Computed values

When Gd incorporated on the Y sublattice (GdY) in Y2Se3 [Fddd] (Wyckoff site 16g, x = 0.12, y = 0.12, z = 0.38, growth conditions minimizing the defect's E_form) is calculated with r2SCAN+rVV10 with HSE06 band edges, the formation energy at the VBM for charge state 0 is 0.08 eV.

When O incorporated on the N sublattice (ON) in chalcopyrite ZnSnN2 [I-42d] (Δμ from equilibrium with the host's decomposition products) is calculated with r2SCAN with HSE06 band edges (remark: further charges may be stable), the formation energy at the VBM for charge state 0 is 0.27 eV.

We ran r2SCAN with HSE06 band edges on a Ga-on-La antisite (GaLa) in Sr2LaGaO5 [Fmmm] (under the most favorable growth conditions for the defect) and found that its formation energy at the VBM for charge state +1 is 0.70 eV.

When La incorporated on the Ba sublattice (LaBa) in BaSb2F12 [P-1] (under the most favorable growth conditions for the defect) is calculated with r2SCAN+rVV10 with HSE06 band edges, the formation energy at the VBM for charge state +1 is -4.16 eV and the formation energy at the VBM for charge state -1 is 7.06 eV.

When a Mg-on-Si antisite (MgSi) in olivine-type Mg2SiS4 (under the most favorable growth conditions for the defect) is calculated with r2SCAN with HSE06 band edges, the formation energy at the VBM for charge state +4 is 1.11 eV.

When a Nb interstitial (Nb_i) in stibiocolumbite (NbSbO4) (under the most favorable growth conditions for the defect) is calculated with r2SCAN with HSE06 band edges (remark: further charges may be stable), the formation energy at the VBM for charge state +5 is -8.35 eV, the formation energy at the VBM for charge state +4 is -5.55 eV, the formation energy at the VBM for charge state +3 is -2.81 eV, the formation energy at the VBM for charge state +2 is 0.05 eV, the formation energy at the VBM for charge state +1 is 3.04 eV and the formation energy at the VBM for charge state 0 is 5.47 eV.

We ran r2SCAN with HSE06 band edges on Si on Mg's site in high-pressure clinoenstatite (MgSiO3) [C2/c] (site 4e at 0 0.1 0.25, in the growth that favours it most) (remark: further charges may be stable) and found that its formation energy at the VBM for charge state +1 is -0.34 eV.

We ran r2SCAN with HSE06 band edges on Sn incorporated on the Sb sublattice (SnSb) in Na2Sb4O7 [C2/c] (8f site at (0.14, 0.25, 0.68), most favorable growth conditions for the defect) and found that its formation energy at the VBM for charge state +1 is 0.48 eV.

We ran r2SCAN with HSE06 band edges on a N-on-O antisite (NO) in β-TaON [P2_1/c] (under the most favorable growth conditions for the defect) (remark: further charges may be stable) and found that its formation energy at the VBM for charge state +2 is 0.27 eV.

When Al incorporated on the Si sublattice (AlSi) in BaGeSi3O9 [P-6c2] (under the most favorable growth conditions for the defect) is calculated with r2SCAN with HSE06 band edges (remark: further charges may be stable), the formation energy at the VBM for charge state +1 is 2.71 eV.

When interstitial Ca in CaGe2O5 [Pbam] (in the growth that favours it most) is calculated with r2SCAN with HSE06 band edges (remark: further charges may be stable), the formation energy at the VBM for charge state +2 is -1.17 eV.

We ran r2SCAN+rVV10 with HSE06 band edges on an As interstitial (As_i) in ZnAs2O4 [P2_1/c] (under the most favorable growth conditions for the defect) and found that its formation energy at the VBM for charge state +2 is 0.07 eV.

We ran r2SCAN with HSE06 band edges on Se incorporated on the O sublattice (SeO) in ZnInGaO4 [R3m] (Wyckoff position 3a at (0, 0, 0.36), chemical potentials most favourable to the defect) (remark: further charges may be stable) and found that its formation energy at the VBM for charge state +4 is -2.07 eV, its formation energy at the VBM for charge state +3 is -0.90 eV, its formation energy at the VBM for charge state +2 is -0.21 eV and its formation energy at the VBM for charge state +1 is 0.77 eV.

We ran r2SCAN with HSE06 band edges on Al incorporated on the Ge sublattice (AlGe) in SrGa2Ge2O8 [P2_1/c] (4e site at (0.06, 0.08, 0.74), most favorable growth conditions for the defect) (remark: further charges may be stable) and found that its formation energy at the VBM for charge state 0 is 1.90 eV and its formation energy at the VBM for charge state -1 is 3.94 eV.

When interstitial W in monoclinic WO3 [P21/c] (in the growth that favours it most) is calculated with r2SCAN with HSE06 band edges (remark: further charges may be stable), the formation energy at the VBM for charge state +6 is -14.48 eV, the formation energy at the VBM for charge state +5 is -11.73 eV, the formation energy at the VBM for charge state +4 is -8.94 eV, the formation energy at the VBM for charge state +3 is -6.10 eV, the formation energy at the VBM for charge state +2 is -3.24 eV and the formation energy at the VBM for charge state +1 is -0.35 eV.

We ran r2SCAN with HSE06 band edges on the H interstitial (H_i) in Ba3In2O6 [I4/mmm] (under the most favorable growth conditions for the defect) and found that its formation energy at the VBM for charge state +1 is -1.08 eV.

We ran r2SCAN with HSE06 band edges on Nb incorporated on the Mo sublattice (NbMo) in orthorhombic Sc2Mo3O12 (Wyckoff position 8d at (0.14, 0.4, 0.38), chemical potential limit that minimizes the defect formation energy) and found that its formation energy at the VBM for charge state +2 is -0.03 eV, its formation energy at the VBM for charge state 0 is 3.00 eV and its formation energy at the VBM for charge state -1 is 4.21 eV.

We ran r2SCAN with HSE06 band edges on Nb incorporated on the Hf sublattice (NbHf) in Y4Hf3O12 [P-1] (2i site at (0.49, 0.99, 0.75), under the growth conditions most favorable for the defect) and found that its formation energy at the VBM for charge state +1 is -3.60 eV, its formation energy at the VBM for charge state 0 is 0.60 eV, its formation energy at the VBM for charge state -1 is 5.60 eV, its formation energy at the VBM for charge state -2 is 10.94 eV and its formation energy at the VBM for charge state -3 is 16.30 eV.

When Mo incorporated on the vanadium sublattice (Mo_V) in tetragonal LaVO4 (under the most favorable growth conditions for the defect) is calculated with r2SCAN with HSE06 band edges (remark: further charges may be stable), the formation energy at the VBM for charge state +1 is -3.47 eV and the formation energy at the VBM for charge state 0 is 0.10 eV.

We ran r2SCAN+rVV10 with HSE06 band edges on an O interstitial (O_i) in Ba2OTe [P4/nmm] (under the most favorable growth conditions for the defect) (remark: further charges may be stable) and found that its formation energy at the VBM for charge state 0 is 1.41 eV, its formation energy at the VBM for charge state -1 is 3.51 eV and its formation energy at the VBM for charge state -2 is 4.57 eV.

When Nb on Mo's site in MoO3 [P63/m] (in equilibrium with the phases into which the crystal would decompose) is calculated with r2SCAN with HSE06 band edges, the formation energy at the VBM for charge state +3 is -1.04 eV, the formation energy at the VBM for charge state +2 is -1.22 eV, the formation energy at the VBM for charge state 0 is 1.83 eV and the formation energy at the VBM for charge state -1 is 3.49 eV.

We ran r2SCAN with HSE06 band edges on Cr incorporated on the Ge sublattice (CrGe) in CaGe4O9 [C2] (4c site at fractional coordinates (0.22, 0.29, 0.32), growth optimized for forming this defect) and found that its formation energy at the VBM for charge state +1 is -1.42 eV and its formation energy at the VBM for charge state 0 is 1.12 eV.

When Ti on Ta's site in BiTaO4 [Pnna] (in the growth that favours it most) is calculated with r2SCAN with HSE06 band edges (remark: further charges may be stable), the formation energy at the VBM for charge state +1 is 0.42 eV.

We ran r2SCAN with HSE06 band edges on Sc on Nb's site in wolframite-type ScNbO4 [P2/c] (in the growth that favours it most) (remark: further charges may be stable) and found that its formation energy at the VBM for charge state +3 is 0.98 eV, its formation energy at the VBM for charge state +2 is 1.63 eV, its formation energy at the VBM for charge state -1 is 4.77 eV and its formation energy at the VBM for charge state -2 is 6.16 eV.